First-principles data

the gas-phase dissociative electron attachment e⁻ + GaH(OEt) → Ga(OEt) + H⁻ was studied in r2SCAN-D4//ωB97X-D3(BJ) (remark: not checked against measurements), where its thermodynamic energy threshold E_thr at 0 K equals 0.52 eV.
Within rev-vdW-DF2, SiClF3 adsorbed on Si-terminated ZrSi2(021) (axes c < a < b) (remark: this method missed its lab check on binding energies) is found to have a ΔG_ads (harmonic approximation, 200 °C, 10 Pa) of 0.91 eV, a ΔG_ads (harmonic approximation, 300 °C, 10 Pa) of 1.14 eV and a ΔG_ads (harmonic approximation, 400 °C, 10 Pa) of 1.36 eV.
Within r2SCAN-D4//ωB97X-D3(BJ), gaseous Nb(NMe2)2 (name: bis(dimethylamido)niobium) (remark: not checked against measurements) is found to have an ionisation energy (vertical) of 5.85 eV, an adiabatic ionisation energy of 5.55 eV, an electron affinity (vertical) of 0.08 eV, an adiabatic electron affinity of 0.13 eV and an anion VDE of 0.13 eV.
Within RPBE//rev-vdW-DF2, cyclo[CH(SiI)CHCHCHCH]* → cyclo[CH(Si)CHCHCHCH]* + I* on Ni-terminated δ-Ni₂Si(100) (axes b < a < c) (remark: not checked against measurements) is found to have a ΔEr (each adsorbed species calculated separately) of -0.91 eV.
Within r2SCAN+rVV10 on rev-vdW-DF2 geometries, an ordered monolayer of the carboxylic acid C7H6O2 (R-COOH → RCOO* + ½ H2, R = phenyl) on pristine Cu(100) (3.94 × 10¹⁴ molecules/cm², 2 per cell) (remark: not checked against measurements) is found to have a per-molecule reaction energy ΔEr (from the uncoated surface and gaseous reactant, ΔEr < 0 favorable) of -1.56 eV and a work function of the surface without the monolayer of 4.69 eV.
Within PBEsol, anatase TiO2 with 2 Sr for Ti and 2 O vacancies in 8 formula units (lowest arrangement found, stress-free, space group P-1, the ideal anatase cell's axes a ≤ b) (remark: not checked against measurements; the anatase cell is probably only metastable; the anatase cell is partly reconstructed) is found to have an a-axis length of 3.720 Å, a cell parameter along the b axis of 4.002 Å, a lattice parameter c of 10.785 Å, a volume per f.u. of 39.93 Å³ and a greatest deviation of any interaxial angle from 90° of 4.2 degrees.
Substitutional Zr on the Ti site (Zr_Ti) in tetragonal barium metatitanate was studied in r2SCAN (remark: the perfect host is probably unstable at 0 K), where its nearest-neighbour Zr–O distance, charge state 0 equals 2.04 Å and its off-center distance of the Zr dopant, charge state 0 equals 0.07 Å.
the gas-phase reaction TiCl(OMe)3 → TiCl(OMe)2 + OMe was studied in CCSD(T)//PBE0-D3(BJ) (remark: not checked against measurements), where its bond dissociation enthalpy at 298 K equals 400.7 kJ mol⁻¹.